Formula	Space group	Theory	Result
Al5 Fe1 Ru4	P4/mmm	r2SCAN	average QTAIM atomic volume of Fe 16.1 Å3; average QTAIM atomic volume of Ru 22.2 Å3; average QTAIM atomic volume of Al 5.4 Å3
Ba4FeRe2O12	C2/m	r2SCAN+U	formation energy from the elements -2.60 eV/atom
Ba2 Eu1 O6 Re1	Fm-3m	r2SCAN	mean Bader charge on barium atoms 1.59 e; mean Bader charge on europium atoms 1.80 e; mean Bader charge on rhenium atoms 2.72 e; mean Bader charge on oxygen atoms -1.28 e
Pb1 Pu3	Pm-3m	r2SCAN	saturation magnetization 1.89 T; Fermi-level spin polarization 83 %